crystal  case  functional  length of the O–H bond to the most positive H atom [Å]  ZPVE [kJ mol⁻¹]  CN_Hg
aqueous [Hg(C2H3O2)(OH)(H2O)2]  distorted seesaw, singlet, ligand bound by 1 carboxyl O; ligand, in any protonation state: acetate  B3LYP-D4/C-PCM with no outer waters  0.970  283.3  4